First-principles data

Formula; Symmetry; Case; Method; Remark; Result
Ga₇AlN₆P₂; Pm; -; LDA; -; calculated HOMO-LUMO energy gap ΔE_HL 0.000 eV
HgGa₄Sb₄Te; R3m; -; r2SCAN; -; calculated HOMO-LUMO energy gap ΔE_HL 0.129 eV
Li₂SrAsH; Cmcm; (100) face, 8.4 Å slab; HISS; -; calculated band gap E_g 2.23 eV
Hf₂Pt₂Se₃Te₅; P1; Fe_Pt (site 2 of 2), 1 of 4 replaced; HSE06; -; "near-Fermi-level density of states (DOS, window half-width ≈ 0.4 eV) 0.167 states/eV per atom; near-E_F spin polarization 36.29 %; net μ_spin per cell 2.067 μ_B; largest on-site spin moment 2.885 μ_B"
L12 Pt3In; Pm-3m; -; r2SCAN+SOC; -; near-Fermi-level density of states (DOS, window half-width ≈ 0.4 eV) 0.666 states/eV per atom
ZrAgZnSn; Pmmm; neutral V_Zr, supercell size: 32 atoms, reference: pure elements; BEEF-vdW; doubtful: it includes the strain energy of another functional's geometry; E_f 1.81 eV
Au3Ge2; P-1; (100) surface, 14.7 Å film; BEEF-vdW; -; near-Fermi-level density of states (DOS, window half-width ≈ 0.2 eV) 0.376 states/eV per atom
NaScBi₂O₆; R3; Sb_Bi (site 1 of 2), 1 of 8 replaced; r2SCAN; doubtful; ΔE_sub -2.36 eV
ZrS2; -; (001) film, about 13 Å thick, with O for the outermost S; r2SCAN; -; valence band maximum below the vacuum level 5.46 eV
RuB; I4₁md; -; r2SCAN+rVV10; -; "near-Fermi-level density of states (DOS, window half-width ≈ 0.2 eV) 0.612 states/eV per atom; average electron speed at the Fermi level 3.257 10⁵ m/s"
TaCrN; P31m; S substituting for N (site 2 of 2), 1 in 9; r2SCAN+rVV10; -; ΔE_sub 0.85 eV
LaFe; R-3m; Zr substituting for La, 1 in 14; PBEsol; -; "near-Fermi-level density of states (DOS, window half-width ≈ 0.4 eV) 1.210 states/eV per atom; near-E_F spin polarization -7.10 %; net μ_spin per cell 15.37 μ_B; largest on-site spin moment 1.173 μ_B"
V2MoSe6; P-1; Ta substituting for Mo, 1 in 4; rev-vdW-DF2; -; near-Fermi-level density of states (DOS, window half-width ≈ 0.4 eV) 0.496 states/eV per atom
Al₆BP₇; R3m; neutral V_P (site 4 of 7), supercell size: 56 atoms, reference: pure elements; r2SCAN+rVV10; doubtful: it includes the strain energy of another functional's geometry; E_f 4.40 eV
UMn4P2; P42/mnm; -; PBEsol; -; ΔE_f -0.66 eV atom⁻¹
TiAgAl₂; I-4m2; neutral V_Ag, 36 atoms/cell; r2SCAN; -; near-Fermi-level density of states (DOS, window half-width ≈ 0.4 eV) 0.749 states/eV per atom
VNi₂Si₃; P-4m2; neutral Cᵢ, 24 atoms/cell; PBEsol; -; near-Fermi-level density of states (DOS, window half-width ≈ 0.4 eV) 0.543 states/eV per atom
LaIr₂Al₃; Cmcm; (110) face, 6.2 Å slab; N12; -; work function φ 3.12 eV
Cs3ClBr2; P-3m1; (10-10) surface, 4.3 Å film; PBEsol+D3(BJ); -; E_vac − E_CBM 0.65 eV
half-Heusler TiIrAs; -; (110) face, 8.3 Å slab; PBEsol; -; calculated band gap E_g 0.00 eV
Mg₄LaCu; P-62m; neutral V_La, supercell size: 54 atoms, reference: pure elements; LDA; doubtful: it includes the strain energy of another functional's geometry; E_f 2.83 eV
Ni₃Si₄; R-3m; -; BLYP; doubtful: it includes the strain energy of another functional's geometry; ΔE_f -0.16 eV atom⁻¹
BaOsTeO6; P312; neutral O interstitial, 27-atom cell, from the pure elements; SCAN; doubtful: it includes the strain energy of another functional's geometry; E_f 0.52 eV
RuIrCuAl; P4mm; (110) face, 8.1 Å slab; PBEsol; -; E_surf 2.30 J m-2